Calculated properties

Calculations on AgCrMo3O8 (Cm) with PBE+U yield a net magnetic moment μ of 0.69 μ_B/atom.

Calculations on tetragonal CsPbBr₂Cl (P4/mmm) (+2% biaxial strain in the (110) plane) with PET-MAD-S 1.6 (machine-learned potential) (remark: without LO-TO splitting) yield a highest Γ-point phonon frequency of 96 cm⁻¹.

Calculations on monoclinic NbW₃Se₆Te₂ (Pm) (-1.6% uniaxial strain along [010]) with WC (remark: doubtful) yield a D(E) averaged from about 0.4 eV below to about 0.4 eV above E_F of 0.290 states/eV per atom.

With PBE+D3(BJ), we obtain for a free-standing 2D crystal of ordered MoSe₀.₅Te₁.₅ (+0.75% biaxial strain in its plane) (remark: doubtful) a workfunction of 4.44 eV.

With LAK, we obtain for tetragonal Bi₂ScAlO₆ (P4/mmm) a calculated electronic band gap of 1.58 eV.

With PBE, we obtain for tetragonal MnCoNi₆ (P4/mmm) (-1.5% uniaxial strain along [001]) a D(E) averaged from about 0.2 eV below to about 0.2 eV above E_F of 1.167 states/eV per atom, a DOS spin polarization near E_F of -66.33 %, a maximum site-projected spin moment of 3.369 Bohr magnetons, an elastic strain energy of 1.104 meV per atom and a uniaxial normal stress (compression negative) of -2.286 GPa.

Calculations on trigonal Ga₃Al₃N₃As₂P (P31m) (-3.6% biaxial strain in the (0001) plane) with PBEsol yield a lattice constant a of 5.917 angstrom, a length of lattice vector c of 6.047 angstrom, a density of 4.645 g/cm3, a mean NN distance of 2.031 angstrom, a minimum distance from As to its nearest neighbors of 2.327 angstrom and a longest center-to-vertex distance in the As coordination polyhedron of 2.429 angstrom.

Calculations on monoclinic ordered InP₀.₂As₀.₈ (Cm) with SevenNet-l3i5 (machine-learned potential) yield a G_H of 23.44 GPa and an E_Hill of 60.77 GPa.

With PBEsol, we obtain for tetragonal Cu₄OCl₂ (I4/mmm) (remark: doubtful: the gap is so narrow that the bands may be crossed or inverted) a calculated smallest direct gap of 0.802 eV.

With MACE-MPA-0 (machine-learned potential), we obtain for orthorhombic TiTaO₄ (Cmmm) a volume per atom of 11.4 Å3/atom.

With EAM (force field), we obtain for TiMo3 (R-3m) a B_0 of 213 GPa.

Calculations on tetragonal RbH₈InN₄ (P4/n) (-0.75% biaxial strain in the (001) plane) with PBEsol (remark: doubtful) yield a direction-averaged hole mass m_h (harmonic mean) of 3.056 m_e.

With rVV10+U, we obtain for KLaTi2O6 (Amm2) (on the lattice of KLaZr2O6) a calculated electronic band gap of 2.52 eV.

With PBEsol, we obtain for PbSn (F222) (+1% biaxial strain in the (100) plane, other dimensions held) a D(E) averaged from about 0.2 eV below to about 0.2 eV above E_F of 0.553 states/eV per atom, an elastic strain energy of 2.018 meV per atom and a mean biaxial stress (tension positive) of 1.147 GPa.

With PBEsol, we obtain for rhombohedral ordered In₀.₇₅Al₀.₂₅P (R3m) a density of 4.269 g/cm3, a mean NN distance of 2.472 angstrom, a lattice constant a of 4.083 angstrom, a length of lattice vector c of 40.03 angstrom and an average distance from the P site to its first coordination shell of 2.498 angstrom.

As measured, unstrained NiS (NiAs type, P63/mmc) has a = 3.439, c = 5.348 Å (form stable above 485 C) and a density of 5.5 g/cm³. With PBEsol, we obtain for α-nickel(II) sulfide (-2.4% biaxial strain in the (0001) plane) a lattice constant a of 3.324 angstrom, a length of lattice vector c of 5.209 angstrom, a density of 6.048 g/cm3, a mean NN distance of 2.319 angstrom, a minimum distance from Ni to its nearest neighbors of 2.319 angstrom and a longest center-to-vertex distance in the Ni coordination polyhedron of 2.604 angstrom.